RhLaTe (#216) | r²SCAN+rVV10 | vibrational Helmholtz energy A_vib at 50 K 19 meV atom⁻¹ | vibrational Helmholtz energy A_vib at 100 K 12 meV atom⁻¹ | vibrational Helmholtz energy A_vib at 200 K -16 meV atom⁻¹ | vibrational Helmholtz energy A_vib at 298 K -56 meV atom⁻¹ | vibrational Helmholtz energy A_vib at 600 K -223 meV atom⁻¹ | vibrational Helmholtz energy A_vib at 1000 K -505 meV atom⁻¹